{"compound": "C adatom on bcc Mo(111), one per surface cell", "system": "surface cell area 155 Å²", "method": "PBEsol + Boltzmann transport", "remark": "the same calculation in r2SCAN missed its lab check", "diffuse scattering fraction 1 - p (0 for specular scattering)": 0.898, "(ρ − ρ_bulk)·d per surface of a thick film [μΩ cm nm]": 10.10, "diffuse scattering cross section per defect [Å²]": -8.9, "surface-defect resistivity increase times thickness, referred to the clean surface, per 1 nm⁻² of defects [μΩ cm nm]": -1.00}
{"compound": "fcc Ir(111) with one adsorbed Ir atom per cell", "system": "102 Å² surface cell", "method": "r2SCAN + Boltzmann transport", "remark": "this method missed its lab check", "diffuse scattering fraction 1 - p (0 for specular scattering)": 0.731, "(ρ − ρ_bulk)·d per surface of a thick film [μΩ cm nm]": 4.28, "diffuse scattering cross section per defect [Å²]": 23.0, "surface-defect resistivity increase times thickness, referred to the clean surface, per 1 nm⁻² of defects [μΩ cm nm]": 1.35}
{"compound": "D022 Al3Hf(112) with 7.8 O atoms per nm², deposited at random and annealed", "system": "averaged over 2 configurations, surface cell area 116 Å²", "method": "LAK + Boltzmann transport", "remark": "the same calculation in r2SCAN missed its lab check on pure metals", "diffuse scattering fraction 1 - p (0 for specular scattering)": 0.931, "dρ/d(1/t) per surface in the thick-film limit, averaged over transport directions [μΩ cm nm]": 24.63, "Δρ·d per surface, thick-film limit, I ∥ [11-1] [μΩ cm nm]": 29.30, "Δρ·d per surface, thick-film limit, I ∥ [1-10] [μΩ cm nm]": 19.95}
{"compound": "D513 Ni2Al3(11-20) with one adsorbed N atom per cell", "system": "surface cell area 135 Å²", "method": "PBEsol + Boltzmann transport", "remark": "the same calculation in r2SCAN missed its lab check on pure metals", "diffuse scattering fraction 1 - p (0 for specular scattering)": 0.438, "dρ/d(1/t) per surface in the thick-film limit, averaged over transport directions [μΩ cm nm]": 12.18, "Δρ·d per surface, thick-film limit, I ∥ [0001] [μΩ cm nm]": 13.56, "Δρ·d per surface, thick-film limit, I ∥ [1-100] [μΩ cm nm]": 10.81, "diffuse scattering cross section per defect [Å²]": 44.3, "surface-defect resistivity increase times thickness, referred to the clean surface, per 1 nm⁻² of defects [μΩ cm nm]": 12.33}
{"compound": "hcp Ru(10-10) with 7.6 nm⁻² of H, randomly deposited and then annealed", "system": "mean of 2 samples, cut with its top layer 0.78 Å above the next, 92 Å² surface cell", "method": "PBEsol + Boltzmann transport", "remark": "the same calculation in r2SCAN missed its lab check; the samples are probably one ordered structure", "diffuse scattering fraction 1 - p (0 for specular scattering)": 0.591, "dρ/d(1/t) per surface in the thick-film limit, averaged over transport directions [μΩ cm nm]": 4.01, "Δρ·d per surface, thick-film limit, I ∥ [1-210] [μΩ cm nm]": 4.83, "Δρ·d per surface, thick-film limit, I ∥ [0001] [μΩ cm nm]": 3.18}
{"compound": "Al-terminated L12 Al3Sc(110) with a flat, clean surface", "system": "minimal surface repeat unit", "method": "r2SCAN + Boltzmann transport", "remark": "this method missed its lab check on pure metals", "diffuse scattering fraction 1 - p (0 for specular scattering)": 0.140, "dρ/d(1/t) per surface in the thick-film limit, averaged over transport directions [μΩ cm nm]": 3.45, "Δρ·d per surface, thick-film limit, I ∥ [001] [μΩ cm nm]": 4.03, "Δρ·d per surface, thick-film limit, I ∥ [1-10] [μΩ cm nm]": 2.87, "non-specularity 1 − p of electron scattering, unrelaxed geometry (0 if specular)": 0.159, "Δρ·d per surface, thick-film limit, p = 0 [μΩ cm nm]": 24.74}
{"compound": "H adatom on bcc W(110), one per surface cell", "system": "surface cell area 114 Å²", "method": "PBEsol + Boltzmann transport", "remark": "the same calculation in r2SCAN missed its lab check", "diffuse scattering fraction 1 - p (0 for specular scattering)": 0.124, "dρ/d(1/t) per surface in the thick-film limit, averaged over transport directions [μΩ cm nm]": 1.67, "Δρ·d per surface, thick-film limit, I ∥ [001] [μΩ cm nm]": 1.66, "Δρ·d per surface, thick-film limit, I ∥ [1-10] [μΩ cm nm]": 1.67, "diffuse scattering cross section per defect [Å²]": 7.3, "surface-defect resistivity increase times thickness, referred to the clean surface, per 1 nm⁻² of defects [μΩ cm nm]": 0.98}
{"compound": "Al-terminated CsCl-type RuAl(100) with a flat, clean surface", "system": "primitive surface cell", "method": "LAK + Boltzmann transport", "remark": "the same calculation in r2SCAN missed its lab check on pure metals", "diffuse scattering fraction 1 - p (0 for specular scattering)": 0.016, "(ρ − ρ_bulk)·d per surface of a thick film [μΩ cm nm]": 0.13, "non-specularity 1 − p of electron scattering, unrelaxed geometry (0 if specular)": 0.066, "Δρ·d per surface, thick-film limit, p = 0 [μΩ cm nm]": 8.22}